{"formula": "CoPd(100) surface", "sg": "Cmcm", "xc": "r2SCAN meta-GGA", "surface energy γ [J/m^2]": 1.90}
{"formula": "K2NaAs", "sg": "P63/mmc", "xc": "r2SCAN+rVV10", "net spin moment [μ_B/atom]": 0.00}
{"formula": "K3AsS4", "sg": "Pnma", "xc": "HSE06 hybrid DFT", "calculated band gap Eg [eV]": 3.33}
{"formula": "KMnO2", "sg": "I-42d", "xc": "r2SCAN meta-GGA", "density [g/cc]": 3.62, "energy relative to competing phases [meV/atom]": 118, "E_coh [eV/atom]": 4.32}
{"formula": "CaH6Pt", "sg": "R-3m", "xc": "r2SCAN meta-GGA", "ΔHf [eV/atom]": -0.46}
{"formula": "As3Tc2", "sg": "P-1", "xc": "HSE06 hybrid DFT", "net spin moment [μ_B/atom]": 0.00}
{"formula": "Ag2B4Zr3", "sg": "R-3m", "xc": "r2SCAN meta-GGA", "V/N [Å³ per atom]": 13.5}
{"formula": "CrF6Sr2", "sg": "P4/mbm", "xc": "r2SCAN+U", "net spin moment [μ_B/atom]": 0.00}